Calculated properties

Ca3Au2C16 (P6/mmm); r2SCAN meta-GGA; volume per atom: 12.6 Å3/atom
Cu$_7$Si$_2$ (C2/c); r2SCAN meta-GGA; formation energy per atom: -0.04 eV atom⁻¹
SiSe$_2$ (I-42d); r²SCAN+rVV10; theoretical band-gap energy: 2.75 eV [experimental value: SiSe2 (phase not stated): band gap = 2.4 eV]
PdKTe (P4/nmm); r²SCAN+rVV10; formation energy per atom: -0.64 eV atom⁻¹
MgZnHf2N4 (R3m); HSE06 hybrid DFT; theoretical band-gap energy: 2.22 eV
Mn$_3$B$_4$ (Immm); r2SCAN meta-GGA; shear modulus μ: 183 GPa; E-modulus: 439 GPa
ZnSO$_4$ (Pna2$_1$); HSE06 hybrid DFT; N$_v$*K* (electrons, HSE06): 1; effective mass m* of electrons along the axis of smallest mass from the HSE06 hybrid functional: 0.46 m_e; HSE06 electron effective mass along the heaviest direction: 0.51 m_e; minimum vertical separation between the two lowest conduction bands near the CBM (HSE06): 1.9 eV; assured N$_v$*K* for electrons (HSE06): 1; assured electron DOS mass m$_{de}$ calculated with the HSE06 hybrid functional: 0.48 m_e
Ga$_9$Cu$_2$Ir$_4$ (P31m), spin-restricted; r2SCAN meta-GGA; volume per atom: 15.6 Å3/atom
TlZrHfB$_2$ (P-3m1); r2SCAN meta-GGA; net spin moment: 0.00 μ_B/atom
ThCa$_{26}$C$_{27}$Se$_9$ (P3m1), (20-21) facet; r2SCAN meta-GGA; surface energy: 0.78 J m⁻²
Sr3BSbN2 (P212121), (100) surface; r²SCAN+rVV10; IP: 3.15 eV
Be$_2$GeSiBN$_5$ (C2), (301) facet; r2SCAN meta-GGA; IP: 5.48 eV
Ta$_{20}$N$_{19}$ (R-3m), (01-12) facet; r2SCAN meta-GGA; surface energy: 3.04 J m⁻²
WTeS (Cm); r²SCAN+rVV10; bulk modulus B$_0$: 45 GPa
ZrSb3 (P21/m), (001) surface; r²SCAN+D3; work function: 4.33 eV
WFeN$_2$ (P6$_3$/mmc); r2SCAN meta-GGA; ρ$_{calc}$: 11.35 g cm⁻³; signed distance to the hull of all other phases (positive above): 78 meV/atom; cohesive energy E$_c$: 5.88 eV atom⁻¹; N(E$_F$): 0.22 per eV per atom
Tm$_3$B$_5$O$_{12}$ (Pmna); r2SCAN meta-GGA (remark: 4f moments left out); net spin moment: 0.00 μ_B/atom
ordered Ba$_{0.25}$Sr$_{2.75}$Fe$_2$O$_6$ (C2/m); r2SCAN meta-GGA; formation energy per atom: -2.50 eV atom⁻¹
Ta$_4$Ni$_9$Li$_{10}$O$_{24}$ (P1); r2SCAN meta-GGA; net spin moment: 0.04 μ_B/atom
NaSnN (P63mc), (0001) surface; r²SCAN+rVV10 (remark: may be polar); surface energy: 0.86 J m⁻²
B4AsP3 (I-42m); HSE06 hybrid DFT; theoretical lowest direct bandgap: 2.06 eV; theoretical E$_{gap}$ with SO coupling: 1.87 eV
OsNbSb (F-43m); HSEsol; theoretical band-gap energy: 0.87 eV
Cr2FeC2 (Cmcm); r2SCAN meta-GGA; bulk modulus B$_0$: 199 GPa
Zn20Ge2Si18AsN39 (P1); a fit to the RPA's screening (on r²SCAN's bands); inverse screening radius: 1.42 Å⁻¹